Computed values

According to r²SCAN, hexagonal Hg1 Pb1 Yb1 [P6_3/mmc, no. 194] has a volume of 26.9 Å³/atom.